rhombohedral CaMg3Te4 (No. 166) by r2SCAN+rVV10 => net magnetization 0.00 μB per atom
rhombohedral GaC3 (No. 166) by r²SCAN => net magnetization 0.00 μB per atom
FeF3 (P6/mmm) by r²SCAN => net magnetization 0.00 μB per atom
orthorhombic Nb10V14GaSn7H2 (No. 25) by r²SCAN => net magnetization 0.00 μB per atom